Within rev-vdW-DF2, the band of the rock of CH3 bonded to Al (2 modes per cell) at the reacting site before the step AlMe2* → AlMe* + Me* (earlier: AlMe3 monomer dissociates at its bond to Me) on bare Ru(0001) (1.0 nm² cell) (remark: such values missed their lab check in r2SCAN+rVV10; one Me had left the Al atom beforehand, which the equation doesn't show; other bonds also changed, which the equation doesn't show) is found to have an intensity-weighted mean harmonic frequency of 615 cm-1. Silicon replacing hafnium adjacent to the oxygen self-interstitial in HfZrO<sub>4</sub> in Pc (polar orthorhombic phase, Hf and Zr in alternate (001) planes, charge +2, at a 4-fold site of O, C1 symmetry, local vibrational mode: the 5th highest of 5, mainly a stretch of O-Si) was studied in r2SCAN (remark: its lab check passed, but had no case like this; may lie within the host's longitudinal optical band), where its ν<sub>harm</sub> equals 828 cm-1 and its wavenumber ν̃ in the harmonic approximation (Si-30 replacing Si-28 on the defect's Si site) equals 825 cm-1. The band of the Al-N stretch of NH2 bonded to Al (mixed with the rock of NH2 bonded to Al; motion of the slab's own bonds; 4 modes per cell) at the reacting site before the step N-H* + Hf(NEtMe)4 → N-Hf(NEtMe)3* + HNEtMe on AlN(10-10) fully covered with Al–NH<sub>2</sub> and N–H groups (one adsorbate per top-layer Al or N) (0.9 nm² supercell) was studied in rev-vdW-DF2, where its intensity-weighted mean harmonic frequency equals 713 cm-1. Within r²SCAN+rVV10, a loss peak (mostly the O-H stretch of hydrogen-bonded OH bonded to Si) in the infrared difference spectrum (after less before, reacting groups only, field normal to the surface, 20 cm-1 line width) of the step O-MoCl4* + N2H4 → O-MoCl3(NHNH2)* + HCl (earlier: MoCl5 binds at O-H and loses Cl as HCl) on OH-terminated α-cristobalite SiO<sub>2</sub>(101) with 4.9 single Si-OH groups per nm² (1.6 nm² supercell) (remark: such values missed their lab check in r2SCAN+rVV10; the product may have lower forms) is found to have a ν̃_harm of 3635 cm-1. Boron replacing magnesium adjacent to gallium replacing magnesium in MgO (charge 0, Cs symmetry, local vibrational mode: the 2nd highest of 3) was studied in RPBE at r²SCAN's lattice (remark: its lab check passed, but had no case like this), where its ν<sub>harm</sub> equals 1045 cm-1. Within PBEsol, the band of the antisymmetric deformation of CH3 bonded to C (2 modes per cell) at the reacting site after the step Si-H* + Ru(EtCp)(dmpd) → Si-Ru(EtCp)* + Hdmpd (dmpd = 2,4-dimethylpentadienyl) on H/Si(100)-(2×1) at 1 ML coverage (one H on each dimerized Si) (1.2 nm² supercell) (remark: the product may have lower forms) is found to have an intensity-weighted mean harmonic frequency of 1412 cm-1. Within PBEsol at r²SCAN's lattice, nitrogen replacing phosphorus adjacent to a vacant phosphorus site in GaP (charge +1, C1 symmetry, local vibrational mode: the 3rd highest of 3) is found to have an ω<sub>harm</sub> (64-site cell, 1 k-point) of 416 cm-1. Within rev-vdW-DF2, the band of the bend of OH bonded to two Hf (mixed with the Hf-O stretch of OH bonded to two Hf; the 4th highest in wavenumber of 4 such; one mode per cell) at the reacting site after the step O-HfCl3* + H2O → O-HfCl2(OH)* + HCl (earlier: HfCl4 binds at O-H and loses Cl as HCl) on hydroxylated monoclinic HfO<sub>2</sub>(-111) slab carrying 2.3 bridging and 2.3 terminal OH groups per square nanometer (1.3 nm² supercell) (remark: such values missed their lab check in r2SCAN+rVV10; the product may have lower forms) is found to have a ν̃_harm of 473 cm-1. The band of the symmetric N-C stretch of CH3 bonded to N (the lower in wavenumber of 2 such; one mode per cell) at the reacting site after the step N-H* + Hf(NMe2)4 → N-Hf(NMe2)3* + HNMe2 on amorphous Si3N4 with 4.3 NH2 and 4.3 NH per nm² (1.2 nm² cell) was studied in PBEsol (remark: such values missed their lab check in r2SCAN+rVV10; one small patch, and a learned potential made the glass; the product may have lower forms), where its ν̃_harm equals 890 cm-1. Within PBEsol at r²SCAN's lattice, a gallium antisite on the arsenic site adjacent to nitrogen replacing arsenic in GaAs (charge 0, Cs symmetry, local vibrational mode: the 3rd highest of 3) (remark: the ground state's spin is unsure; another spin is lower in r2SCAN) is found to have an ω<sub>harm</sub> (64-site cell, 1 k-point) of 437 cm-1. The oxygen self-interstitial adjacent to the oxygen self-interstitial in c-In<sub>2</sub>O<sub>3</sub> (charge -2, C1 symmetry, local vibrational mode: the highest of 5, mainly a stretch of O-O) was studied in r2SCAN (remark: its lab check passed, but had no case like this), where its ν<sub>harm</sub> equals 894 cm-1, its ω<sub>harm</sub> (80-site cell, 1 k-point) equals 900 cm-1, its harmonic wavenumber ν̃ of the doubly ¹⁸O-labelled defect (both ¹⁶O replaced) equals 869 cm-1 and its localized-mode frequency in the harmonic approximation with an O at 1.50 Å from the defect's O labeled as ¹⁸O rather than ¹⁶O equals 869 cm-1. Aluminum replacing lanthanum adjacent to silicon replacing lanthanum in A-type La<sub>2</sub>O<sub>3</sub> (charge -1, C1 symmetry, local vibrational mode: the 7th highest of 7, mainly a stretch of O-Si) was studied in r2SCAN (remark: its lab check passed, but had no case like this; the structure may be metastable in r2SCAN; may lie within the host's longitudinal optical band), where its ν<sub>harm</sub> equals 569 cm-1, its wavenumber ν̃ in the harmonic approximation (Si-30 replacing Si-28 on the defect's Si site) equals 565 cm-1 and its harmonic LVM frequency with one ¹⁶O located 1.78 Å from the defect Si replaced by ¹⁸O equals 558 cm-1. Interstitial B in BN in F-43m (charge 0, C2v symmetry, local vibrational mode: the 2nd highest of 3, mostly of atoms other than the defect's B) was studied in HSE06 at r²SCAN's lattice (remark: may lie within the host's longitudinal optical band), where its ν<sub>harm</sub> equals 1376 cm-1. Beryllium replacing aluminum adjacent to a vacant arsenic site in AlAs (charge +2, C3v symmetry, local vibrational mode: the 2nd highest of 2 found about its light atoms, in a phonon gap) was studied in PBEsol at r²SCAN's lattice (remark: its lab check passed, but had no case like this), where its ω<sub>harm</sub> (64-site cell, 1 k-point) equals 283 cm-1. Within RPBE, oxygen replacing selenium adjacent to interstitial hydrogen in 2H-WSe<sub>2</sub> in P6<sub>3</sub>/mmc (2H polytype, at the measured lattice, charge +1, C3v symmetry, local vibrational mode: the highest of 4, mainly a stretch of O-H) is found to have a ν<sub>harm</sub> of 3562 cm-1. Within RPBE at r²SCAN's lattice, C on O's site next to Ca on Zr's site in monoclinic ZrO2 in P21/c (charge -1, at a 3-fold site of O, C1 symmetry, local vibrational mode: the only one, mainly a stretch of O-C) (remark: its lab check passed, but had no case like this) is found to have a ν<sub>harm</sub> of 918 cm-1. Within r²SCAN+rVV10, the band of the skeletal bend at N bonded to two C and two Ir (mixed with the skeletal bend at Ir bonded to 9 Ir and N; the 3rd highest in wavenumber of 3 such; one mode per cell) at the reacting site after the step Ti(NMe2)4 → Ti(NMe2)3* + NMe2* on Ir(111) with no preadsorbed species (1.0 nm² supercell) (remark: such values missed their lab check in r2SCAN+rVV10; the product may have lower forms) is found to have a ν̃_harm of 332 cm-1 and an ω<sub>harm</sub> (D in place of H) of 299 cm-1. The band of the antisymmetric deformation of CH3 bonded to Al and Mo (the higher in wavenumber of 2 such; one mode per cell) at the reacting site after the step AlHMe2 → AlMe2* + H* on Mo(110) with no preadsorbed species (1.1 nm² supercell) was studied in r²SCAN+rVV10 (remark: such values missed their lab check in r2SCAN+rVV10; the product may have lower forms), where its ν̃_harm equals 1417 cm-1 and its ω<sub>harm</sub> (D in place of H) equals 1028 cm-1. Within PBEsol at r²SCAN's lattice, tin replacing germanium adjacent to interstitial fluorine in zincblende SiGe in F-43m (an ordered alloy, charge -1, C3v symmetry, local vibrational mode: the 2nd highest of 3, in a phonon gap) (remark: its lab check passed, but had no case like this; may depend on the cell's size and k-points) is found to have a ν<sub>harm</sub> of 262 cm-1. A gain peak (mostly the antisymmetric deformation of CH3 bonded to N; the higher in wavenumber of 2 such) in the infrared difference spectrum (after less before, reacting groups only, field normal to the surface, 20 cm-1 line width) of the step SiMe2(NMe2)2 → SiMe2(NMe2)* + NMe2* on pristine α-Al<sub>2</sub>O<sub>3</sub>(0001) (1.4 nm² supercell) was studied in r²SCAN+rVV10 (remark: such values missed their lab check in r2SCAN+rVV10; other bonds also changed, which the equation doesn't show; the product may have lower forms), where its ν̃_harm equals 1504 cm-1. The band of the C-H stretch of CH3 bonded to N (the lower in wavenumber of 2 such; 2 modes per cell) at the reacting site after the step SiMe3(NMe2) → SiMe3* + NMe2* on Rh(111) with no preadsorbed species (1.0 nm² supercell) was studied in r²SCAN+rVV10 (remark: such values missed their lab check in r2SCAN+rVV10; the product may have lower forms), where its intensity-weighted mean harmonic frequency equals 2832 cm-1, its Morse estimate of the anharmonic vibrational wave number equals 2670 cm-1 and its ω<sub>harm</sub> (D in place of H) equals 2055 cm-1. Within PBEsol at r²SCAN's lattice, B on Si's site next to C on Si's site in 4H-SiC in P63mc (4H polytype, charge 0, C1 symmetry, local vibrational mode: the 2nd highest of 5 found about its light atoms, mostly of atoms other than the defect's C and B, in a phonon gap) (remark: its lab check passed, but had no case like this; further local modes may be missing) is found to have a ν<sub>harm</sub> of 701 cm-1. Within PBEsol at r²SCAN's lattice, Ca on Ga's site next to P on N's site in wurtzite GaN in P63mc (charge 0, C3v symmetry, local vibrational mode: the 2nd highest of 2, mainly a stretch of Ca-P, in a phonon gap) (remark: its lab check passed, but had no case like this) is found to have a ν<sub>harm</sub> of 377 cm-1. Within r²SCAN+rVV10, the band of the O-H stretch of OH bonded to Ga (mixed with the O-H stretch of OH bonded to In and Zr; one mode per cell) at the reacting site after the step O-ZrCl3* + H2O → O-ZrCl2(OH)* + HCl (earlier: ZrCl4 binds at O-H and loses Cl as HCl) on amorphous InGaZnO<sub>4</sub> with a surface OH density of 6.9 nm⁻² (1.2 nm² supercell) (remark: such values missed their lab check in r2SCAN+rVV10; one small patch, and a learned potential made the glass; other bonds also changed, which the equation doesn't show; the product may have lower forms) is found to have a ν̃_harm of 3811 cm-1, a Morse estimate of the anharmonic vibrational wave number of 3625 cm-1 and an ω<sub>harm</sub> (D in place of H) of 2775 cm-1.